Task: estimate the r2SCAN+rVV10 result for the ligand transfer F* + Hacac → acac* + HF, which hands acac to a top Al atom (originally bonded to 3 O and 3 F) on fluorinated α-Al2O3(0001), with 15.3 F per nm² (1.37 nm² cell) (remark: this method missed its lab check on barriers; a higher saddle may lie on the way; a lower path may exist; a surface atom is also pulled from its site; the product has a lower form; the saddle may be that of another motion).
Answer: largest cumulative energy rise from any state to a later one on the reaction and desorption pathway 3.01 eV

Q: What does DFT-r2SCAN give for a molybdenum substitutional on scandium (Mo_Sc) in ScAl7N8 in Cm, no. 8 (atomically ordered alloy) (remark: this charge state isn't settled)?
A: The nearest-neighbour Mo–N distance, charge state 0 is 2.01 Å and the displacement of Mo from the lattice site in charge state 0 is 0.16 Å.